MoTiB2 [I41md]; SevenNet-0 (machine-learned potential); elastic constant C44 100.6 GPa
NaBiO3 [R3c]; MACE-MPA-0 (machine-learned potential); elastic constant C44 48.07 GPa; Poisson's ratio (Hill average) 0.284; longitudinal speed of sound in a polycrystal 4.626 km/s; transverse speed of sound in a polycrystal 2.542 km/s; elastic Debye temperature 351.7 K
Hg6SSe4Te [P3m1]; MACE-MPA-0 (machine-learned potential); elastic constant C44 11.55 GPa; Poisson's ratio (Hill average) 0.352; longitudinal speed of sound in a polycrystal 2.771 km/s; transverse speed of sound in a polycrystal 1.326 km/s; elastic Debye temperature 140.7 K
HfWCN [P3m1]; PET-OMat-S (machine-learned potential); elastic constant C44 149.9 GPa; Poisson's ratio (Hill average) 0.234; longitudinal speed of sound in a polycrystal 6.251 km/s; transverse speed of sound in a polycrystal 3.684 km/s; elastic Debye temperature 541.6 K
Sc3Al2N5 [I4/mmm]; MACE-MPA-0 (machine-learned potential); elastic constant C44 156.7 GPa
Co3PdSi4 [R3]; PET-OMat-S (machine-learned potential); elastic constant C44 77.28 GPa
L10 NiPt; EAM (force field); elastic constant C44 87.49 GPa; Poisson's ratio (Hill average) 0.378; longitudinal speed of sound in a polycrystal 4.171 km/s; transverse speed of sound in a polycrystal 1.849 km/s; elastic Debye temperature 267.0 K
Bh-ordered CoPt; PET-OMat-S (machine-learned potential); elastic constant C44 76.46 GPa